DFT results

GaSc5N6 (space group P-6m2) was studied in LDA, where its CBM effective mass equals 0.52 m0.
Within PBEsol, KCu2VSe4 (space group Ama2) (-3% (100) biaxial strain) (remark: doubtful) is found to have a CBM effective mass of 2.50 m0.
Within r2SCAN, InZnSiN3 (space group Cc) (+2.4% biaxial strain in the (001) plane) is found to have a CBM effective mass of 0.23 m0.
A sheet of ScAlO3 was studied in PBEsol, where its CBM effective mass equals 0.71 m0.
Within LDA, YAlN2 (space group P4/mmm) (remark: doubtful) is found to have a CBM effective mass of 0.10 m0.
Within PBEsol, SnZrSi2O8 (space group P3m1) is found to have a CBM effective mass of 1.29 m0.
Within PBE, SrSnO2 (space group P4mm) is found to have a CBM effective mass of 0.39 m0.
Within PBE, Al2TaVO8 (space group Cm) (remark: doubtful) is found to have a CBM effective mass of 3.31 m0.
ordered SrZr0.25Ti0.75O3 (space group Pmmm) (+1% (010) biaxial strain) was studied in PBEsol, where its CBM effective mass equals 0.59 m0.
ordered Ge2.5Si0.5N4 (space group R-3m) (-3.6% axial strain in the [1-100] direction) was studied in PBEsol, where its CBM effective mass equals 0.36 m0.
ordered Si0.5Ge0.5O2 (space group I41md) was studied in PBEsol, where its CBM effective mass equals 0.34 m0.
Within LDA (VWN), MgAl2SiO6 (space group P-3m1) (-1.5% (0001) biaxial strain) is found to have a CBM effective mass of 0.47 m0.
Within PBE, gallium monophosphide (GaP) (space group R-3m) is found to have a CBM effective mass of 0.28 m0. In experiments on GaP (zincblende, F-43m), the electron mass is 0.35 m_e (X minimum).
Within PBEsol, ZrSiC2 (space group R3m) (under 2.5 GPa) is found to have a CBM effective mass of 0.73 m0.
SiC (space group P63mc) was studied in GFN1-xTB (tight binding), where its CBM effective mass equals 0.57 m0. As measured, SiC (phase not stated) has an electron mass of 0.6 m_e (mean value).
Within WC, cubic perovskite magnesium titanium trioxide is found to have a CBM effective mass of 0.32 m0.
Within PW91, BiIn3O6 (space group R3) (-1.2% (11-20) biaxial strain) is found to have a CBM effective mass of 0.89 m0.
Within PBE, theta-aluminum(III) oxide (+0.8% (001) biaxial strain) is found to have a CBM effective mass of 0.37 m0.
Within PBEsol, Hf3Si3N8 (space group P-6) is found to have a CBM effective mass of 0.44 m0.
Within PBE+D3, GaAl6N7 (space group R3m) (at 20 GPa) is found to have a CBM effective mass of 0.38 m0.
Ga2AlN3 (space group P3m1) was studied in PW91, where its CBM effective mass equals 0.23 m0.
RbPbI2Br (space group Pmmm) (under 6 GPa) was studied in optB88-vdW, where its CBM effective mass equals 0.26 m0.
Within WC, CaCl2 (space group P42/mnm) (at 6 GPa) is found to have a CBM effective mass of 0.80 m0.
MgCd2Zn3O6 (space group P3m1) was studied in PBE+D3(BJ) (remark: doubtful: the gap is so narrow that the bands may be inverted), where its CBM effective mass equals 0.12 m0.
gamma-gallium monoselenide was studied in r2SCAN+D3(BJ), where its CBM effective mass equals 0.14 m0. As measured, GaSe (hexagonal, P63/mmc) has an electron mass of 0.5 m_e (in the basal plane).
Within r2SCAN, ordered InTe0.5S0.5 (space group Fmmm) (remark: doubtful: the gap is so narrow that the bands may be inverted) is found to have a CBM effective mass of 0.55 m0.
ordered Ge1.5Si1.5N4 (space group C2) (-1.2% (010) biaxial strain) was studied in PBE, where its CBM effective mass equals 0.36 m0.
LaBiAl2O6 (space group I-42m) was studied in LDA, where its CBM effective mass equals 0.28 m0.
CdMgV2O7 (space group C2) was studied in LDA (remark: doubtful), where its CBM effective mass equals 2.30 m0.
Within PBEsol, ordered Mg0.5Zn0.5O (space group R-3m) ([11-20]–[1-100] shear strain: +2.4%) is found to have a CBM effective mass of 0.26 m0.
Within PBE, ordered Mg0.8Cd0.2O (space group I4/m) is found to have a CBM effective mass of 0.29 m0.
Ag3AsSe3 (space group R3c) (-3% (0001) biaxial strain, out-of-plane dimension fixed) was studied in r2SCAN+D4, where its CBM effective mass equals 0.33 m0.